tetragonal Mo2 Pt1 Ti3 (space group P4/mmm, no. 123) / MS2 / density of states within about 0.2 eV of the Fermi energy: 1.019 states/eV per atom